We ran PET-OMAD-S (machine-learned potential) on a neutral palladium vacancy (V$_{\mathrm{Pd}}$) in PdPt$_{6}$Ru (P4/mmm) (32 atoms per supercell, pure elements as reference) and found that its formation energy is 1.2 eV.
We ran HSE06 hybrid DFT on a neutral sodium vacancy (V$_{\mathrm{Na}}$) in AlFeNaH$_{6}$ (P312) (72 atoms per supercell, pure elements as reference) (remark: doubtful: it includes the strain energy of another functional's geometry) and found that its formation energy is 3.2 eV.
When neutral interstitial oxygen (O$_{\mathrm{i}}$) in Cu$_{3}$Ag$_{4}$ (I4mm) (35-site supercell, μ_Ag at the Ag-rich limit) is calculated with r2SCAN meta-GGA, the formation energy is -0.6 eV.
When a neutral tantalum vacancy (Vac$_{\mathrm{Ta}}$) (next to 1 Al, 12 Cr and 3 Ta) in AlCr$_{7}$VTa$_{3}$ (P3m1) (36 atoms per supercell, pure elements as reference) is calculated with LAK (remark: doubtful: it includes the strain energy of another functional's geometry), the formation energy is 5.3 eV.
We ran r2SCAN meta-GGA on a neutral ruthenium interstitial (Ru$_{\mathrm{i}}$) in CoRuSrO$_{6}$ (P312) (27 atoms per supercell, pure elements as reference) and found that its formation energy is -1.9 eV.
When a neutral Ga-on-Al antisite (site 2 of 4) in Ga3Al5As8 (Pmm2) (64-atom cell, from the pure elements) is calculated with vdW-DF2 (remark: doubtful: it includes the strain energy of another functional's geometry), the formation energy is 0.8 eV.
We ran PET-OMat-S (machine-learned potential) on a neutral vanadium vacancy (Vac$_{\mathrm{V}}$) in CoV$_{3}$Ta$_{2}$ (R$\bar{3}$m) (24 atoms per supercell, pure elements as reference) and found that its formation energy is 2.4 eV.
When neutral interstitial oxygen (O$_{\mathrm{i}}$) in Zn$_{5}$Mg$_{3}$S$_{5}$Te$_{3}$ (P3m1) (48 atoms per supercell, pure elements as reference) is calculated with SevenNet-0 (machine-learned potential), the formation energy is -2.6 eV.